| Compound | Space group | Method | Magnetization M [μB/atom] |
|---|---|---|---|
| Tl2Zn3O4 | C2/c | r2SCAN+rVV10 | 0.0 |